First-principles data

monoclinic Hf<sub>2</sub>TaS<sub>2</sub>Se<sub>4</sub> [Cm] by rev-vdW-DF2 -> density of states within about 0.2 eV of the Fermi energy 0.312 states/eV per atom
In2GaP2As [Immm], at 10 GPa by PBEsol -> density of states within about 0.2 eV of the Fermi energy 0.459 states/eV per atom
Lu2SnSe [R-3m] by r²SCAN -> density of states within about 0.2 eV of the Fermi energy 0.252 states/eV per atom, mean Fermi velocity ⟨v<sub>F</sub>⟩ 5.501 10⁵ m/s, isotropic shear modulus μ (Hill approximation) 36.22 GPa, Young's modulus (Voigt–Reuss–Hill average) 91.10 GPa, C<sub>11</sub> 96.36 GPa, C<sub>12</sub> 39.36 GPa
MnNi6Ga [P-6m2] by r²SCAN -> density of states within about 0.2 eV of the Fermi energy 0.741 states/eV per atom, electron spin polarization in an energy window around E<sub>F</sub> -48.50 %, largest single-site spin moment (m<sub>max</sub>) 3.684 μB
Pt2Cu2Mn [R-3m], on the lattice of Pt2Cu2Al by mBEEF -> density of states within about 0.2 eV of the Fermi energy 0.592 states/eV per atom, electron spin polarization in an energy window around E<sub>F</sub> -24.51 %, largest single-site spin moment (m<sub>max</sub>) 3.803 μB
monoclinic MnTaSe<sub>3</sub> [P2<sub>1</sub>/m] by rMS-RPBEl -> density of states within about 0.2 eV of the Fermi energy 0.495 states/eV per atom, largest single-site spin moment (m<sub>max</sub>) 3.696 μB
tetragonal Co<sub>4</sub>AgIr [P4/mmm] by r²SCAN -> density of states within about 0.2 eV of the Fermi energy 0.853 states/eV per atom, electron spin polarization in an energy window around E<sub>F</sub> -56.33 %, largest single-site spin moment (m<sub>max</sub>) 1.961 μB
orthorhombic LaNiO<sub>3</sub> [Imma], -4.5% biaxial strain in the (001) plane by PBEsol -> density of states within about 0.2 eV of the Fermi energy 0.280 states/eV per atom, strain energy E<sub>s</sub> 45.03 meV per atom, mean in-plane stress (negative in compression) -15.57 GPa
cubic Fe<sub>3</sub>In [Pm-3n] by LDA -> density of states within about 0.2 eV of the Fermi energy 0.660 states/eV per atom, electron spin polarization in an energy window around E<sub>F</sub> -32.38 %, largest single-site spin moment (m<sub>max</sub>) 2.363 μB
orthorhombic Cr<sub>3</sub>Co [Cmcm] by r²SCAN (remark: doubtful) -> density of states within about 0.2 eV of the Fermi energy 0.588 states/eV per atom, electron spin polarization in an energy window around E<sub>F</sub> 71.82 %, largest single-site spin moment (m<sub>max</sub>) 2.040 μB
Li7Au2 [P-31m] by MS2 -> density of states within about 0.2 eV of the Fermi energy 0.331 states/eV per atom
cubic PdCu<sub>4</sub>Ag [F-43m] by MS-B86bl -> density of states within about 0.2 eV of the Fermi energy 0.409 states/eV per atom